DFT results

According to r2SCAN, stolzite (PbWO4) (temperature: 300) has a lattice thermal conductivity in its best direction at 300 K by the Boltzmann equation in r2SCAN of 1.49 W/(m K), a mean lattice thermal conductivity with one isotope of each element at 300 K by the Boltzmann equation in r2SCAN of 1.44 W/(m K), a mean width of the phonons, as a share of their frequency, in r2SCAN at 300 K of 4.1 %, a share of the lattice thermal conductivity that is tunnelling between modes in r2SCAN at 300 K of 22 %, a share of the heat-carrying phonons' scattering that is by four-phonon collisions at 300 K by the Boltzmann equation in r2SCAN of 17 % and a free path beyond which half of the heat is carried at 300 K by the Boltzmann equation in r2SCAN of 3.9 nm.

According to r2SCAN, delafossite CuRhO2 in R-3m, rhombohedral (temperature: 300) has a lattice thermal conductivity in its best direction at 300 K by the Boltzmann equation in r2SCAN of 77.77 W/(m K), a mean lattice thermal conductivity with one isotope of each element at 300 K by the Boltzmann equation in r2SCAN of 79.56 W/(m K), a share of the heat-carrying phonons' scattering that is by four-phonon collisions at 300 K by the Boltzmann equation in r2SCAN of 20 % and a free path beyond which half of the heat is carried at 300 K by the Boltzmann equation in r2SCAN of 99.5 nm.

According to r2SCAN, ZnGa2TiN4 in P-42m (temperature: 300) has a lattice thermal conductivity in its best direction at 300 K by the Boltzmann equation in r2SCAN of 64.72 W/(m K), a mean lattice thermal conductivity with one isotope of each element at 300 K by the Boltzmann equation in r2SCAN of 66.81 W/(m K), a share of the heat-carrying phonons' scattering that is by four-phonon collisions at 300 K by the Boltzmann equation in r2SCAN of 4 % and a free path beyond which half of the heat is carried at 300 K by the Boltzmann equation in r2SCAN of 248.5 nm.

At the r2SCAN level, Li2SeO4 in R-3, rhombohedral (temperature: 300) shows a lattice thermal conductivity in its best direction at 300 K by the Boltzmann equation in r2SCAN of 5.57 W/(m K), a mean lattice thermal conductivity with one isotope of each element at 300 K by the Boltzmann equation in r2SCAN of 4.16 W/(m K), a share of the heat-carrying phonons' scattering that is by four-phonon collisions at 300 K by the Boltzmann equation in r2SCAN of 18 % and a free path beyond which half of the heat is carried at 300 K by the Boltzmann equation in r2SCAN of 46.5 nm.

At the r2SCAN level, FrAcHf2O6 in Pmn21 (temperature: 300) shows a lattice thermal conductivity in its best direction at 300 K by the Boltzmann equation in r2SCAN of 1.68 W/(m K), a mean lattice thermal conductivity with one isotope of each element at 300 K by the Boltzmann equation in r2SCAN of 1.59 W/(m K), a share of the heat-carrying phonons' scattering that is by four-phonon collisions at 300 K by the Boltzmann equation in r2SCAN of 15 % and a free path beyond which half of the heat is carried at 300 K by the Boltzmann equation in r2SCAN of 6.9 nm.

At the r2SCAN level, LaAcAl2O6 in Fm-3m (temperature: 300, grain: 20) shows a lattice thermal conductivity in its best direction at 300 K by the Boltzmann equation in r2SCAN of 9.37 W/(m K), a mean lattice thermal conductivity with one isotope of each element at 300 K by the Boltzmann equation in r2SCAN of 9.42 W/(m K), a share of the heat-carrying phonons' scattering that is by four-phonon collisions at 300 K by the Boltzmann equation in r2SCAN of 16 % and a free path beyond which half of the heat is carried at 300 K by the Boltzmann equation in r2SCAN of 4.8 nm.

According to r2SCAN, Ba2InO3Br in P4/nmm, tetragonal (temperature: 300) has a lattice thermal conductivity in its best direction at 300 K by the Boltzmann equation in r2SCAN of 2.44 W/(m K), a lattice thermal conductivity in r2SCAN at 300 K in the worst direction of 0.76 W/(m K), a ratio of the lattice thermal conductivity in r2SCAN at 300 K in the best direction to that in the worst of 3.2, a mean lattice thermal conductivity with one isotope of each element at 300 K by the Boltzmann equation in r2SCAN of 1.89 W/(m K), a mean width of the phonons, as a share of their frequency, in r2SCAN at 300 K of 5.8 % and a share of the heat-carrying phonons' scattering that is by four-phonon collisions at 300 K by the Boltzmann equation in r2SCAN of 21 %.

At the r2SCAN level, Li3Sr2Cu2N3 in Cmmm, orthorhombic (temperature: 300) shows a lattice thermal conductivity in its best direction at 300 K by the Boltzmann equation in r2SCAN of 15.32 W/(m K), a mean lattice thermal conductivity with one isotope of each element at 300 K by the Boltzmann equation in r2SCAN of 8.59 W/(m K), a share of the heat-carrying phonons' scattering that is by four-phonon collisions at 300 K by the Boltzmann equation in r2SCAN of 18 % and a free path beyond which half of the heat is carried at 300 K by the Boltzmann equation in r2SCAN of 14.6 nm.